crystal & symmetry & theory & result \\
\hline
beta-Y2Si2O7 & - & DFT (r2SCAN) & ΔEf -3.50 eV atom⁻¹ \\
Pd5SiSb & P4/mmm & DFT (r2SCAN) & ρ 10.25 g/cm³; E_compound − E_competing phases 3 meV atom⁻¹; cohesive energy per atom 4.50 eV atom⁻¹; electronic density of states at the Fermi level N(EF) 0.35 per eV per atom \\